Formula; Space group; Case; Method; Result
orthorhombic barium diiodide; Pnma; uniaxial ε_[100] = +2.25%, ε_⊥ = 0; PBE0; calculated band-gap energy 5.17 eV
zinc-blende ZnS; -; biaxial ε_∥ = +1%, (111) plane; GGA-PBE; "elastic strain energy 1.578 meV/atom; mean in-plane stress (negative in compression) 1.412 GPa"
Mo3Ta; R-3m; -; r²SCAN; volume 16.2 Å^3/atom
W3MoSe8; Pmm2; -1.5% uniaxial strain along [010]; GFN1-xTB (tight binding); electron effective mass m* 0.66 m_0
Cu3AgBr4; P-43m; -1% biaxial strain in the (001) plane; GFN1-xTB (tight binding); volume 26.0 Å^3/atom
ScGe2SbTe5; P3m1; +3% biaxial strain in the (0001) plane; HSE; calculated band-gap energy 0.54 eV
AsGaInP; Pmm2; -; GGA-PBEsol; formation energy -0.26 eV/atom
AgCaGe; P-62m; biaxial ε_∥ = +0.5%, (0001) plane; GGA-PBEsol; calculated band-gap energy 0.00 eV